Simulation summary

cubic germanium(II) telluride, (001) biaxial strain, ε = +3%
functional: AM05
calculated energy gap: 0.31 eV
lab value: unstrained GeTe (amorphous): optical gap 0.7 eV (amorphous)

CuInCl4 in Cmmm, pressure: 6 GPa
functional: SCAN
calculated energy gap: 0.69 eV

ZnSnO2 in Pm, pressure: 4 GPa
functional: DFT-PBEsol
remark: doubtful: the gap is so narrow that the bands may be crossed or inverted
calculated energy gap: 0.10 eV

Ti2NbN3 in I4/mmm
functional: DFT-PBE
calculated energy gap: 0.00 eV

ScAlO3 in P4/mbm
functional: PW91
calculated energy gap: 2.17 eV

molybdenum(IV) selenide (MoSe2), 2D form, in the MoS2 lattice
functional: GLLB-SC
calculated energy gap: 2.05 eV

NbWSe4, 2D form, biaxial in-plane strain ε = +1%
functional: vdW-DF
calculated energy gap: 0.00 eV

Rb2KTaO8 in I-42m
functional: GW (G0W0@PBE)
calculated energy gap: 6.21 eV

PtSiCSn in P3m1, pressure: 12 GPa
functional: DFT-r2SCAN
calculated energy gap: 0.00 eV

indium gallium zinc oxide (InGaZnO4) in R3m, uniaxial [11-20] strain of -1%
functional: AM05
calculated energy gap: 1.22 eV
lab value: unstrained InGaZnO4 (phase not stated): band gap 3.4 eV

As4SeO in Pc, pressure: 4 GPa
functional: r2SCAN+D3(BJ)
calculated energy gap: 0.00 eV

TiSi3O8 in R3m, uniaxial [1-100] strain of -3%
functional: DFT-PBEsol
calculated energy gap: 4.20 eV